First-principles data

Within DFT-HSE06, V_O near the a-ZrO2/a-Al2O3 interface (3.2 Å deep in the a-ZrO2 layer measured from interface 1, bonded to 3 Zr) (remark: one site in one model; shallow levels aren't counted; a lower structure may be missing) is found to have a stable charge with the Fermi level at the VBM of amorphous ZrO2 of 2 e and a stable charge with the Fermi level at the CBM of amorphous ZrO2 of 0.00 e.